DFT results

| crystal | space group | functional | result |
|---|---|---|---|
| Nb4H7 | P-43m | r2SCAN meta-GGA | mass per unit volume 6.83 g/cm^3; decomposition energy ΔE_d (compound minus competing phases) 3 meV atom⁻¹; cohesive energy of the solid 4.09 eV/atom; D(E_F) 0.29 per eV per atom |
| YNi3Sn2 | P6/mmm | r2SCAN meta-GGA | formation energy per atom -0.3 eV/atom |
| Cs4Mn3Br12 | Im-3m | r2SCAN+U | maximum on-site magnetic moment 4.22 μ_B; spontaneous magnetization 0.24 T; Fermi-level spin polarization magnitude 100 %; energy gain of the FM state over the most stable alternative spin configuration 73 meV per magnetic atom |
| inverse spinel nickel gallate | Imma | r2SCAN+U | formation energy per atom -1.9 eV/atom |